compound, symmetry, case, method, remark, theoretical largest gap near EF [eV], theoretical highest occupied to lowest unoccupied eigenvalue gap [eV]
Hf2TiS6, P-1, "Bi substituting for Ti, 1 in 4", PBE+D3(BJ), -, 0.524, 0.000
GeP, -, sheet, HSEsol, -, 2.311, 2.311
ZnNi3O4, R-3m, "Ga replacing Ni, substitution level 1/12", PBE, "doubtful: the moment doesn't fit the electron count, so bands are partly filled on this k-mesh", 0.784, 0.000
HfSnSi2O8, I-4m2, -, r2SCAN, -, 3.686, 3.686